Computed values

crystal	symmetry	method	remark	formation enthalpy [eV atom⁻¹]
Pt3Ir2PdNi6	Pmm2	HSE	doubtful: the cell isn't fully relaxed	-0.17
hexagonal YCsS₂	No. 194	r²SCAN	-	-2.18